Calculations on orthorhombic Sc<sub>2</sub>O<sub>3</sub> (scandium sesquioxide) (Pbca, #61) ((100) plane strained biaxially by +3.6%) with DFT-PBEsol (remark: doubtful: two programs disagree under PBEsol) yield an energy relative to the unstrained structure of 25.84 meV/atom.

With r2SCAN+D3(BJ), we obtain for hexagonal AuGaSeTe (P-6m2, #187) a calculated VBM–CBM gap of 0.00 eV.

Calculations on cubic tantalum indium fluoride (TaInF<sub>3</sub>) (Pm-3m, #221) with DFT-PBEsol (remark: doubtful: a missing or small moment may come from starting with too little spin, or none) yield a ΔE<sub>f</sub> of -1.46 eV/atom.

Calculations on Ag2HgSnSTe3 (Cm) (-1.6% biaxial strain in the (010) plane) with DFT-r2SCAN yield a calculated min. direct gap of 0.238 eV.

With SevenNet-0 (machine-learned potential), we obtain for monoclinic copper mercury fluoride (CuHgF<sub>5</sub>) (C2/m, #12) a cell volume per atom of 14.5 Å³/atom.

With ωB97X, we obtain for rhombohedral Ga<sub>3</sub>Al<sub>4</sub>P<sub>6</sub>As (R3m, #160) ((0001) plane strained biaxially by +3.6%) (remark: doubtful: the result may have an error that comes from the set-up or the analysis) a calculated VBM–CBM gap of 9.71 eV.

Calculations on rhombohedral cadmium magnesium telluride (Cd<sub>3</sub>Mg<sub>2</sub>Te<sub>5</sub>) (R3m, #160) ((0001) plane strained biaxially by +2.4%) with DFT-PBEsol yield an electron effective mass of 0.09 m0.

With r2SCAN+D3(BJ), we obtain for monoclinic W<sub>3</sub>MoSe<sub>4</sub>Te<sub>4</sub> (Cm, #8) (uniaxially strained by +1% along [100]) (remark: doubtful) a directionally averaged hole effective mass (harmonic mean) of 1.202 m0.

With DFT-PBEsol, we obtain for cubic Au<sub>2</sub>CuSn intermetallic (Fm-3m, #225) (at 6 GPa) (remark: without LO-TO splitting) a highest Γ-point phonon frequency of 145 cm-1.

Calculations on SnI2O3S2 (P3121) with TM yield an electron effective mass of 2.18 m0.

Calculations on tetragonal LiAgAlInS<sub>4</sub> (I-4, #82) (+0.75% shear deformation between [001] and [100]) with evGW0@r2SCAN yield a calculated VBM–CBM gap of 3.42 eV.

With MACE-MPA-0+D3(BJ) (machine-learned potential), we obtain for InGa3Al4Se8 (P3m1) a K<sub>0</sub> of 34 GPa.